Simulation summary

- YMgGe (#62): r²SCAN magnetization M 0.19 Bohr magnetons per atom